Relaxed structures from a DFT study of an As vacancy near the interface of HfO2 on GaAs(110)

They can include metastable forms and reference structures, such as a clean host or a free molecule. Learned potentials proposed many of the starting structures, and made any amorphous part.

A periodic cell (As47Ga48H4Hf39O78, charge +1), relaxed in r2SCAN:
216
Lattice="11.3358 0 0 0 12.0234 0 -0.0142 0.5917 27.5038" pbc="T T T"
As 7.063 0.126 0.003
Ga 8.219 2.281 0.11
As 1.279 0.124 0.312
As 6.913 4.387 0.281
As 1.361 4.056 0.448
Ga 2.863 2.065 0.455
Ga 8.711 10.392 0.496
Ga 8.517 6.176 0.631
Ga 2.683 10.166 0.576
As 1.317 8.095 0.72
As 7.36 8.336 0.654
Ga 2.659 6.047 0.805
Ga 5.868 0.21 2.206
As 9.845 2.197 2.196
Ga 0.05 0.255 2.413
As 4.328 2.144 2.444
Ga 5.686 4.2 2.409
As 4.337 10.262 2.378
Ga -0.002 4.109 2.461
As 4.355 6.239 2.509
Ga 5.741 8.27 2.518
As 9.98 6.165 2.556
As 9.992 10.279 2.564
Ga 11.28 8.225 2.695
Ga 8.554 2.188 4.302
As 1.468 0.247 4.449
As 7.113 0.205 4.355
As 1.496 4.188 4.413
As 7.132 4.189 4.395
Ga 2.891 10.266 4.404
Ga 2.942 2.196 4.475
Ga 2.889 6.221 4.489
Ga 8.522 6.19 4.506
As 7.159 8.24 4.513
Ga 8.552 10.277 4.527
As 1.488 8.235 4.557
Ga 5.685 0.213 6.341
As 9.97 2.218 6.348
Ga 0.087 4.196 6.412
Ga 5.74 4.2 6.394
As 4.276 10.237 6.433
Ga 0.147 0.293 6.533
As 4.317 2.224 6.509
As 4.305 6.209 6.489
As 9.976 6.2 6.481
Ga 0.032 8.232 6.528
Ga 5.693 8.229 6.463
As 10.028 10.287 6.513
As 7.164 0.186 8.308
Ga 8.543 2.24 8.343
As 1.532 4.229 8.406
As 7.067 4.183 8.44
Ga 2.839 10.306 8.431
Ga 8.513 6.182 8.458
Ga 2.853 6.281 8.482
As 7.12 8.217 8.46
As 1.45 8.271 8.51
Ga 8.598 10.18 8.49
As 1.627 0.405 8.588
Ga 3.258 2.453 8.747
Ga 5.282 3.904 10.191
As 9.98 2.206 10.331
Ga 0.065 4.195 10.329
Ga 5.923 11.829 10.308
As 9.932 6.166 10.448
Ga 5.672 8.174 10.435
As 4.243 6.172 10.491
Ga 0.054 8.146 10.522
As 4.173 10.181 10.479
As 10.034 10.188 10.503
Ga 0.073 12.244 10.506
Ga 8.459 2.316 12.213
As 7.295 12.173 12.241
As 6.842 4.11 12.26
As 1.517 4.195 12.322
Ga 8.298 6.122 12.284
As 7.029 8.203 12.434
Ga 8.598 10.079 12.479
Ga 2.728 10.186 12.548
Ga 3 6.157 12.642
As 1.435 8.097 12.571
As 1.294 12.179 12.686
Ga 2.605 2.153 13.033
Ga 5.645 12.007 13.926
Ga 11.281 4.494 14.144
As 9.957 2.338 14.18
As 9.592 6.199 14.357
Ga 11.124 8.159 14.406
As 4.144 10.173 14.45
As 4.405 2.05 14.548
Ga 5.719 4.187 14.474
Ga 5.671 8.21 14.499
As 4.3 6.171 14.747
As 9.732 10.159 14.684
Ga 11.022 12.213 14.668
H 8.922 2.452 15.274
O 1.134 5.056 15.403
O 6.467 11.683 15.592
H 6.631 8.452 15.702
O 7.01 4.119 15.92
O 0.353 7.991 16.292
O 0.045 0.728 16.512
Hf 4.36 11.918 16.645
Hf 8.307 5.624 16.735
Hf 1.532 6.241 16.826
O 8.643 7.883 17.206
O 9.035 3.826 17.307
Hf 10.222 9.054 17.342
O 3.057 1.203 17.436
O 6.507 6.291 17.423
Hf 7.235 11.624 17.383
O 5.834 1.197 17.468
O 2.725 10.757 17.492
Hf 6.902 2.876 17.609
O 3.203 7.484 17.621
O 8.507 1.322 17.665
Hf 10.366 2.346 17.667
O 2.864 4.911 17.698
O 5.069 3.784 17.832
O 5.367 10.51 17.781
O 8.976 10.664 17.808
O 0.194 5.516 18.03
Hf 4.614 5.939 18.01
Hf 1.274 12.193 18.06
O 1.061 2.464 18.202
Hf 3.188 3.019 18.385
Hf 3.69 9.283 18.486
O 8.696 5.955 18.746
O 0.062 10.415 18.674
Hf 7.395 7.571 18.933
O 10.79 0.931 19.135
O 10.619 7.934 19.051
O 5.256 7.76 19.222
O 7.242 11.797 19.482
O 7.143 3.222 19.648
Hf 10.53 5.928 19.643
Hf 9.312 11.687 19.619
O 10.401 3.46 19.672
O 2.145 9.061 19.864
O 7.686 9.284 19.864
O 1.923 0.679 19.977
O 4.329 2.144 20.03
O 4.909 5.23 19.968
O 2.234 3.752 20.051
O 4.192 10.364 20.22
Hf 0.707 2.41 20.447
Hf 0.158 9.146 20.378
Hf 6.267 10.478 20.646
O 7.233 6.828 20.828
Hf 8.759 3.394 20.934
O 8.922 1.249 20.979
Hf 5.518 3.45 20.962
O 0.659 6.394 21.031
O 10.131 10.597 21.093
Hf 3.48 0.59 21.243
O 9.398 5.284 21.228
Hf 5.243 6.78 21.278
O 3.276 7.066 21.449
Hf 2.246 5.168 21.559
O 5.417 12.11 21.603
O 10.037 8.038 21.691
Hf 3.121 9.164 21.748
O 5.289 8.819 21.872
O 0.158 1.28 22.094
O 0.872 3.699 22.117
O 7.206 4.342 22.114
O 4.104 4.297 22.234
O 1.134 8.92 22.236
O 7.529 10.852 22.332
O 2.886 1.878 22.577
Hf 8.173 6.267 22.581
O 3.048 11.063 22.573
O 5.921 2.32 22.703
Hf 9.194 9.577 22.752
Hf 9.66 0.897 22.875
O 9.312 2.993 22.855
Hf 0.197 7.251 23.074
O 5.866 6.506 23.19
O 7.74 8.267 23.34
O 1.766 5.888 23.382
Hf 6.251 12.277 23.399
O 9.989 6.052 23.617
Hf 0.936 2.425 23.758
O 10.027 11.146 23.811
Hf 5.8 8.654 23.914
O 3.534 8.81 23.934
Hf 4.219 3.053 23.958
Hf 7.591 3.187 24.015
O 7.901 1.139 24.051
O 10.255 8.601 24.195
O 5.529 10.609 24.294
O 4.586 0.967 24.488
O 7.806 5.33 24.482
O 10.703 1.456 24.623
Hf 3.406 11.399 24.562
O 1.715 12.462 24.67
O 2.423 3.22 24.841
O 4.002 5.052 24.78
O 0.179 4.23 24.912
O 5.912 3.537 25.017
Hf 5.813 5.692 25.205
O 0.893 7.285 25.173
Hf 2.033 5.26 25.297
O 0.969 9.887 25.328
Hf 9.809 5.097 25.381
Hf 11.304 11.68 25.407
O 5.692 7.633 25.569
Hf 2.564 8.546 25.668
O 8.811 3.376 25.783
Hf 10.745 8.585 26.097
O 3.431 10.324 26.309
O 3.128 6.778 26.423
O 9.752 6.792 26.572
O 10.026 10.442 26.617
H 3.912 2.645 26.812
H 6.434 8.906 26.97

A periodic cell (As47Ga48H4Hf39O78, charge +3), relaxed in r2SCAN:
216
Lattice="11.3358 0 0 0 12.0234 0 -0.0142 0.5917 27.5038" pbc="T T T"
As 7.093 0.081 0.005
Ga 8.213 2.252 0.064
As 1.288 0.085 0.318
As 6.919 4.357 0.289
Ga 2.887 1.989 0.443
As 1.419 4.002 0.487
Ga 8.731 10.322 0.473
Ga 8.547 6.122 0.635
Ga 2.692 10.122 0.569
As 1.326 8.065 0.737
As 7.375 8.275 0.655
Ga 2.671 6.013 0.794
Ga 5.893 0.145 2.175
As 9.852 2.158 2.189
Ga 0.069 0.199 2.408
Ga 5.702 4.143 2.397
As 4.352 10.22 2.372
As 4.342 2.099 2.455
Ga 0.029 4.043 2.465
As 4.362 6.201 2.518
Ga 5.758 8.214 2.504
As 9.996 6.105 2.576
As 10.002 10.234 2.562
Ga 11.296 8.156 2.693
As 7.135 0.165 4.325
Ga 8.577 2.137 4.289
As 1.47 0.2 4.447
As 1.507 4.138 4.443
As 7.114 4.147 4.425
Ga 2.92 10.213 4.395
Ga 2.961 2.133 4.475
Ga 8.543 6.118 4.523
Ga 2.892 6.164 4.48
As 7.16 8.181 4.511
Ga 8.562 10.191 4.507
As 1.493 8.21 4.57
Ga 5.749 0.16 6.321
As 9.966 2.191 6.352
Ga 5.69 4.147 6.412
As 4.278 10.217 6.435
Ga 0.094 0.196 6.482
As 4.319 2.146 6.513
Ga 0.164 4.109 6.488
As 10.018 6.143 6.487
As 4.298 6.197 6.494
Ga 0.033 8.185 6.529
Ga 5.706 8.2 6.468
As 9.972 10.235 6.521
Ga 8.54 2.153 8.349
As 7.072 0.2 8.363
As 7.136 4.208 8.395
Ga 8.563 6.233 8.449
Ga 2.823 10.161 8.437
As 1.496 0.208 8.531
As 1.653 4.016 8.478
Ga 2.856 6.137 8.482
As 1.437 8.157 8.52
As 7.108 8.237 8.471
Ga 8.537 10.229 8.514
Ga 3.285 1.941 8.774
Ga 5.336 0.471 10.131
As 9.972 2.217 10.333
Ga 0.095 4.179 10.333
Ga 5.876 4.596 10.418
As 9.955 6.171 10.449
Ga 5.653 8.342 10.444
As 4.206 6.32 10.528
Ga 0.039 8.162 10.541
As 9.983 10.199 10.505
As 4.165 10.308 10.457
Ga 0.035 12.22 10.526
As 7.075 12.278 12.032
Ga 8.456 2.249 12.228
As 1.513 4.22 12.332
Ga 8.389 6.256 12.342
As 7.013 8.274 12.435
Ga 8.481 10.227 12.438
As 7.025 4.204 12.461
Ga 2.726 10.22 12.496
As 1.419 8.148 12.579
Ga 2.959 6.19 12.702
As 1.28 12.205 12.685
Ga 2.608 2.172 13.015
Ga 5.651 12.075 13.909
As 9.955 2.366 14.178
Ga 11.279 4.53 14.154
As 9.63 6.269 14.401
Ga 11.112 8.242 14.417
As 4.125 10.24 14.417
Ga 5.652 8.287 14.499
As 4.379 2.103 14.557
Ga 5.66 4.242 14.553
As 9.667 10.217 14.65
Ga 10.997 12.237 14.682
As 4.285 6.249 14.762
H 8.909 2.487 15.261
O 1.149 5.109 15.387
O 6.47 11.721 15.564
H 6.622 8.515 15.695
O 6.992 4.153 15.934
O 0.355 8.059 16.288
O 0.034 0.745 16.51
Hf 4.35 11.942 16.637
Hf 8.298 5.655 16.751
Hf 1.524 6.279 16.832
O 8.635 7.899 17.209
O 9.022 3.847 17.306
O 3.048 1.222 17.432
O 6.493 6.321 17.426
Hf 10.213 9.077 17.353
Hf 7.229 11.648 17.364
O 5.825 1.217 17.456
O 2.714 10.777 17.485
Hf 6.897 2.893 17.615
O 3.198 7.506 17.628
O 8.497 1.342 17.657
Hf 10.355 2.367 17.674
O 2.851 4.938 17.693
O 5.059 3.807 17.835
O 5.357 10.53 17.758
O 8.966 10.683 17.796
O 0.17 5.543 18.01
Hf 4.604 5.959 18.027
Hf 1.265 12.213 18.057
O 1.052 2.478 18.199
Hf 3.177 3.039 18.378
Hf 3.68 9.311 18.481
O 0.044 10.436 18.68
O 8.683 5.975 18.754
Hf 7.389 7.596 18.94
O 10.778 0.947 19.134
O 10.616 7.952 19.051
O 5.25 7.781 19.234
O 7.233 11.809 19.468
O 7.135 3.233 19.649
Hf 10.523 5.941 19.641
Hf 9.304 11.694 19.613
O 10.395 3.474 19.67
O 2.137 9.082 19.864
O 7.696 9.303 19.876
O 1.914 0.69 19.976
O 4.316 2.154 20.029
O 2.221 3.763 20.046
O 4.89 5.242 19.979
O 4.187 10.388 20.215
Hf 0.699 2.416 20.447
Hf 0.151 9.167 20.38
Hf 6.263 10.497 20.639
O 7.227 6.841 20.831
Hf 8.753 3.398 20.931
O 8.914 1.256 20.98
Hf 5.507 3.457 20.959
O 0.652 6.389 21.036
O 10.121 10.61 21.097
Hf 3.478 0.59 21.233
O 9.391 5.289 21.224
Hf 5.236 6.803 21.271
O 3.267 7.074 21.454
Hf 2.25 5.166 21.556
O 5.417 12.124 21.602
O 10.033 8.042 21.686
Hf 3.112 9.172 21.741
O 5.281 8.835 21.874
O 0.154 1.278 22.095
O 0.881 3.694 22.127
O 7.199 4.345 22.111
O 4.091 4.283 22.239
O 1.127 8.926 22.24
O 7.523 10.856 22.334
O 2.884 1.865 22.59
Hf 8.168 6.267 22.573
O 3.053 11.065 22.576
O 5.922 2.324 22.709
Hf 9.184 9.578 22.743
Hf 9.655 0.901 22.872
O 9.307 2.997 22.858
Hf 0.195 7.247 23.056
O 5.854 6.51 23.189
O 7.736 8.266 23.34
O 1.762 5.885 23.382
Hf 6.252 12.275 23.397
O 9.987 6.048 23.61
Hf 0.947 2.406 23.754
O 10.027 11.14 23.809
Hf 5.802 8.66 23.91
O 3.533 8.812 23.931
Hf 4.213 3.044 23.957
Hf 7.568 3.185 23.992
O 7.898 1.141 24.055
O 10.242 8.592 24.194
O 5.53 10.609 24.304
O 4.59 0.963 24.497
O 7.797 5.325 24.476
O 10.709 1.447 24.627
Hf 3.418 11.392 24.559
O 1.714 12.439 24.678
O 3.992 5.05 24.77
O 2.423 3.206 24.86
O 0.18 4.227 24.936
O 5.904 3.541 25.025
Hf 5.802 5.695 25.177
O 0.891 7.271 25.178
Hf 2.027 5.249 25.284
O 0.968 9.861 25.344
Hf 9.797 5.083 25.359
Hf 11.299 11.661 25.386
O 5.679 7.634 25.569
Hf 2.571 8.531 25.65
O 8.8 3.363 25.783
Hf 10.751 8.555 26.076
O 3.428 10.303 26.315
O 3.122 6.763 26.432
O 9.765 6.751 26.585
O 10.031 10.417 26.618
H 3.946 2.57 26.817
H 6.467 8.789 26.957

A periodic cell (As47Ga48H4Hf39O78, charge +2, net moment 1 μB), relaxed in r2SCAN:
216
Lattice="11.3358 0 0 0 12.0234 0 -0.0142 0.5917 27.5038" pbc="T T T"
As 7.081 0.111 0.015
Ga 8.22 2.273 0.088
As 1.287 0.111 0.319
As 6.921 4.379 0.282
Ga 2.88 2.03 0.451
As 1.399 4.035 0.469
Ga 8.725 10.366 0.49
Ga 8.533 6.157 0.631
Ga 2.69 10.149 0.573
As 1.325 8.085 0.728
As 7.372 8.315 0.655
Ga 2.672 6.038 0.802
Ga 5.882 0.19 2.201
As 9.854 2.187 2.194
Ga 0.064 0.24 2.415
Ga 5.701 4.186 2.4
As 4.346 10.253 2.377
As 4.341 2.136 2.455
Ga 0.015 4.089 2.457
As 4.368 6.233 2.515
Ga 5.756 8.259 2.514
As 9.994 6.151 2.562
As 10.002 10.271 2.569
Ga 11.293 8.205 2.694
Ga 8.57 2.178 4.295
As 7.121 0.206 4.358
As 1.504 4.184 4.422
As 7.137 4.19 4.398
Ga 2.906 10.255 4.402
As 1.477 0.242 4.457
Ga 2.953 2.185 4.475
Ga 2.902 6.209 4.485
Ga 8.535 6.182 4.507
As 7.166 8.238 4.516
Ga 8.567 10.263 4.528
As 1.498 8.233 4.563
Ga 5.694 0.208 6.344
As 9.973 2.22 6.35
Ga 0.093 4.194 6.416
Ga 5.746 4.189 6.393
As 4.282 10.238 6.436
Ga 0.161 0.286 6.541
As 4.318 2.225 6.518
As 4.309 6.214 6.494
As 9.979 6.202 6.486
Ga 0.044 8.224 6.53
Ga 5.706 8.224 6.469
As 10.037 10.289 6.519
As 7.168 0.187 8.311
Ga 8.546 2.237 8.345
As 1.531 4.231 8.409
As 7.067 4.191 8.442
Ga 2.845 10.304 8.435
Ga 8.518 6.185 8.464
Ga 2.854 6.277 8.484
As 7.123 8.223 8.467
As 1.451 8.278 8.519
Ga 8.606 10.182 8.495
As 1.633 0.414 8.598
Ga 3.268 2.461 8.761
Ga 5.289 3.927 10.201
As 9.979 2.211 10.332
Ga 0.065 4.199 10.334
Ga 5.934 11.818 10.32
Ga 5.67 8.18 10.441
As 4.233 6.187 10.499
As 9.931 6.17 10.453
Ga 0.052 8.146 10.532
As 4.168 10.186 10.488
As 10.034 10.193 10.508
Ga 0.077 12.242 10.516
Ga 8.461 2.321 12.217
As 6.838 4.116 12.262
As 1.513 4.199 12.323
Ga 8.294 6.127 12.289
As 7.3 12.178 12.25
As 7.027 8.21 12.438
Ga 8.598 10.084 12.489
As 1.428 8.103 12.578
Ga 2.717 10.19 12.557
Ga 2.991 6.16 12.654
As 1.287 12.186 12.695
Ga 2.606 2.158 13.029
Ga 5.638 12.011 13.928
Ga 11.277 4.505 14.145
As 9.953 2.35 14.182
As 9.586 6.207 14.357
Ga 11.116 8.166 14.413
As 4.398 2.056 14.547
Ga 5.711 4.191 14.478
Ga 5.665 8.215 14.501
As 4.138 10.178 14.451
As 4.296 6.178 14.746
As 9.723 10.166 14.688
Ga 11.009 12.22 14.678
H 8.911 2.471 15.269
O 1.142 5.081 15.385
O 6.456 11.686 15.593
H 6.627 8.462 15.7
O 7.004 4.123 15.916
O 0.348 7.999 16.291
O 0.037 0.733 16.512
Hf 8.301 5.629 16.738
Hf 4.356 11.92 16.652
Hf 1.526 6.246 16.829
O 8.638 7.882 17.206
O 9.024 3.828 17.309
Hf 10.217 9.053 17.349
O 3.051 1.205 17.435
O 6.5 6.293 17.423
Hf 7.232 11.629 17.384
O 5.828 1.199 17.47
O 2.719 10.759 17.494
Hf 6.897 2.878 17.609
O 3.199 7.485 17.621
O 8.502 1.324 17.66
Hf 10.359 2.35 17.673
O 2.857 4.913 17.695
O 5.064 3.787 17.832
O 5.362 10.511 17.785
O 8.972 10.664 17.805
O 0.178 5.511 18.016
Hf 4.608 5.94 18.015
Hf 1.269 12.197 18.061
O 1.056 2.464 18.203
Hf 3.183 3.021 18.384
Hf 3.683 9.285 18.487
O 8.69 5.957 18.748
O 0.052 10.417 18.679
Hf 7.39 7.573 18.935
O 10.785 0.932 19.135
O 10.619 7.931 19.051
O 5.251 7.76 19.226
O 7.241 11.797 19.481
O 7.138 3.221 19.647
Hf 10.526 5.923 19.639
Hf 9.312 11.682 19.618
O 10.398 3.459 19.673
O 2.141 9.06 19.865
O 7.687 9.284 19.867
O 1.918 0.678 19.977
O 4.322 2.143 20.03
O 4.899 5.229 19.971
O 2.227 3.751 20.051
O 4.186 10.367 20.222
Hf 0.703 2.407 20.449
Hf 0.154 9.145 20.38
Hf 6.263 10.479 20.641
O 7.229 6.827 20.828
Hf 8.755 3.39 20.932
O 8.921 1.247 20.981
Hf 5.512 3.448 20.959
O 0.655 6.387 21.032
O 10.128 10.595 21.097
Hf 3.478 0.584 21.24
O 9.395 5.28 21.225
Hf 5.239 6.782 21.275
O 3.271 7.064 21.453
Hf 2.247 5.163 21.558
O 5.416 12.111 21.601
O 10.034 8.035 21.691
Hf 3.117 9.162 21.747
O 5.285 8.82 21.872
O 0.158 1.275 22.098
O 0.875 3.693 22.123
O 7.202 4.339 22.112
O 4.099 4.288 22.236
O 1.13 8.918 22.239
O 7.525 10.847 22.333
O 2.886 1.869 22.584
Hf 8.172 6.264 22.575
O 3.049 11.06 22.577
O 5.923 2.318 22.706
Hf 9.19 9.574 22.75
Hf 9.658 0.896 22.875
O 9.309 2.991 22.857
Hf 0.196 7.246 23.067
O 5.861 6.504 23.19
O 7.739 8.262 23.34
O 1.763 5.883 23.383
Hf 6.252 12.272 23.396
O 9.989 6.046 23.613
Hf 0.941 2.416 23.759
O 10.027 11.141 23.812
Hf 5.803 8.654 23.911
O 3.535 8.805 23.933
Hf 4.217 3.047 23.957
Hf 7.58 3.183 24.003
O 7.899 1.136 24.054
O 10.249 8.594 24.196
O 5.529 10.606 24.298
O 4.59 0.964 24.493
O 7.803 5.324 24.477
O 10.706 1.451 24.627
Hf 3.412 11.398 24.562
O 1.715 12.452 24.678
O 3.998 5.051 24.777
O 2.425 3.213 24.852
O 0.18 4.228 24.926
O 5.909 3.537 25.021
Hf 5.809 5.692 25.191
O 0.893 7.277 25.176
Hf 2.032 5.255 25.292
O 0.968 9.875 25.335
Hf 9.803 5.089 25.371
Hf 11.301 11.671 25.399
O 5.691 7.632 25.569
Hf 2.568 8.54 25.659
O 8.807 3.368 25.783
Hf 10.749 8.572 26.089
O 3.43 10.316 26.312
O 3.128 6.774 26.428
O 9.76 6.773 26.577
O 10.031 10.432 26.622
H 3.942 2.604 26.822
H 6.453 8.868 26.965

A periodic cell (As47Ga48H4Hf39O78, charge +1), relaxed in r2SCAN:
216
Lattice="11.3358 0 0 0 12.0234 0 -0.0142 0.5917 27.5038" pbc="T T T"
Ga 8.217 2.264 0.106
As 1.278 0.103 0.308
As 6.91 4.368 0.29
As 1.355 4.035 0.449
Ga 2.859 2.046 0.45
Ga 8.708 10.371 0.49
Ga 8.52 6.153 0.64
Ga 2.683 10.147 0.58
As 1.313 8.075 0.72
As 7.361 8.31 0.659
Ga 2.651 6.027 0.804
Ga 5.87 0.176 2.186
As 9.842 2.17 2.195
Ga 0.044 0.223 2.404
As 4.328 2.107 2.436
Ga 5.681 4.166 2.419
As 4.341 10.227 2.377
Ga 0 4.075 2.471
As 4.345 6.203 2.512
Ga 5.739 8.227 2.52
As 9.98 6.127 2.567
As 9.991 10.242 2.555
Ga 11.277 8.191 2.696
As 7.128 0.151 4.321
Ga 8.552 2.146 4.302
As 1.46 0.2 4.434
As 1.5 4.14 4.428
As 7.113 4.135 4.422
Ga 2.898 10.228 4.406
Ga 2.94 2.145 4.465
Ga 8.527 6.124 4.524
Ga 2.874 6.183 4.488
As 7.157 8.176 4.515
Ga 8.543 10.212 4.509
As 1.484 8.205 4.559
Ga 5.74 0.171 6.319
As 9.967 2.175 6.351
Ga 5.676 4.157 6.408
As 4.277 10.209 6.434
Ga 0.075 0.198 6.471
As 4.313 2.138 6.498
Ga 0.157 4.1 6.477
As 10.023 6.129 6.484
As 4.3 6.182 6.485
Ga 0.024 8.187 6.528
Ga 5.691 8.208 6.465
As 9.97 10.216 6.514
Ga 8.538 2.146 8.347
As 7.076 0.181 8.364
As 7.141 4.185 8.386
Ga 8.564 6.218 8.444
Ga 2.822 10.16 8.438
As 1.491 0.185 8.517
As 1.659 4.01 8.478
Ga 2.86 6.138 8.471
As 1.444 8.137 8.51
As 7.114 8.217 8.465
Ga 8.535 10.217 8.506
Ga 3.253 1.944 8.739
Ga 5.324 0.477 10.11
As 9.977 2.198 10.335
Ga 0.099 4.163 10.329
Ga 5.884 4.581 10.403
As 9.965 6.157 10.447
Ga 5.671 8.331 10.441
As 4.186 10.293 10.449
As 4.219 6.302 10.524
Ga 0.052 8.15 10.527
As 9.995 10.18 10.502
Ga 0.037 12.215 10.51
As 7.086 12.259 12.023
Ga 8.461 2.235 12.224
As 1.528 4.205 12.332
Ga 8.405 6.245 12.341
As 7.025 8.259 12.441
Ga 8.493 10.213 12.427
As 7.038 4.192 12.456
Ga 2.751 10.211 12.485
As 1.438 8.133 12.575
Ga 2.978 6.181 12.695
As 1.293 12.186 12.676
Ga 2.618 2.154 13.012
Ga 5.671 12.059 13.902
As 9.968 2.348 14.182
Ga 11.296 4.51 14.155
As 9.649 6.255 14.406
Ga 11.135 8.229 14.409
As 4.138 10.23 14.422
Ga 5.677 4.234 14.541
Ga 5.667 8.279 14.507
As 4.396 2.088 14.553
As 9.692 10.202 14.657
Ga 11.024 12.225 14.669
As 4.297 6.233 14.773
H 8.93 2.46 15.276
O 1.154 5.082 15.407
O 6.493 11.716 15.566
H 6.627 8.497 15.716
O 7.007 4.145 15.939
O 0.371 8.046 16.296
O 0.048 0.738 16.515
Hf 4.36 11.94 16.625
Hf 8.312 5.646 16.749
Hf 1.535 6.272 16.832
O 8.646 7.898 17.214
O 9.037 3.84 17.308
Hf 10.223 9.078 17.343
O 3.061 1.219 17.434
O 6.508 6.314 17.428
Hf 7.233 11.637 17.367
O 5.838 1.213 17.455
O 2.727 10.775 17.486
Hf 6.907 2.889 17.617
O 3.207 7.505 17.631
O 8.509 1.335 17.674
Hf 10.368 2.357 17.668
O 2.862 4.936 17.706
O 5.07 3.801 17.833
O 5.367 10.528 17.753
O 8.973 10.679 17.806
O 0.187 5.544 18.023
Hf 4.616 5.959 18.02
Hf 1.278 12.207 18.058
O 1.063 2.478 18.201
Hf 3.19 3.036 18.383
Hf 3.694 9.309 18.482
O 0.061 10.432 18.673
O 8.694 5.969 18.755
Hf 7.398 7.589 18.942
O 10.792 0.945 19.137
O 10.622 7.953 19.052
O 5.261 7.777 19.228
O 7.235 11.805 19.475
Hf 10.532 5.945 19.647
Hf 9.307 11.702 19.615
O 7.144 3.234 19.652
O 10.404 3.474 19.674
O 2.147 9.085 19.864
O 7.697 9.297 19.877
O 1.926 0.69 19.976
O 4.332 2.154 20.029
O 4.911 5.241 19.974
O 2.237 3.76 20.052
O 4.203 10.379 20.215
Hf 0.709 2.418 20.447
Hf 0.158 9.166 20.379
Hf 6.274 10.492 20.652
O 7.235 6.84 20.834
Hf 8.763 3.404 20.936
O 8.918 1.259 20.978
Hf 5.518 3.457 20.968
O 0.662 6.395 21.034
O 10.128 10.612 21.092
Hf 3.484 0.597 21.24
O 9.398 5.295 21.23
Hf 5.245 6.793 21.28
O 3.276 7.074 21.447
Hf 2.251 5.172 21.562
O 5.42 12.119 21.61
O 10.041 8.047 21.687
Hf 3.121 9.171 21.745
O 5.288 8.829 21.876
O 0.156 1.284 22.091
O 0.876 3.703 22.118
O 7.209 4.347 22.117
O 4.103 4.298 22.238
O 1.135 8.925 22.235
O 7.532 10.863 22.337
O 2.888 1.881 22.577
Hf 8.172 6.271 22.586
O 3.052 11.068 22.57
O 5.922 2.325 22.707
Hf 9.194 9.58 22.75
Hf 9.659 0.898 22.873
O 9.315 2.997 22.856
Hf 0.198 7.254 23.072
O 5.864 6.509 23.193
O 7.739 8.273 23.343
O 1.769 5.891 23.384
Hf 6.251 12.281 23.407
O 9.989 6.056 23.618
Hf 0.936 2.424 23.756
O 10.028 11.146 23.808
Hf 5.797 8.655 23.919
O 3.533 8.816 23.935
Hf 4.219 3.051 23.962
Hf 7.592 3.19 24.015
O 7.903 1.144 24.052
O 10.255 8.602 24.192
O 5.53 10.609 24.298
O 4.583 0.965 24.49
O 7.805 5.333 24.486
O 10.705 1.453 24.622
Hf 3.406 11.393 24.563
O 1.715 12.455 24.665
O 2.422 3.218 24.843
O 4.002 5.049 24.783
O 0.178 4.228 24.907
O 5.914 3.536 25.02
Hf 5.811 5.689 25.21
O 0.89 7.28 25.172
Hf 2.031 5.256 25.297
O 0.969 9.881 25.33
Hf 9.81 5.094 25.381
Hf 11.305 11.674 25.404
O 5.683 7.631 25.572
Hf 2.563 8.54 25.669
O 8.811 3.374 25.783
Hf 10.743 8.577 26.096
O 3.43 10.315 26.311
O 3.123 6.769 26.424
O 9.752 6.783 26.576
O 10.024 10.433 26.611
H 3.907 2.626 26.805
H 6.435 8.864 26.976
As 7.052 0.696 27.488
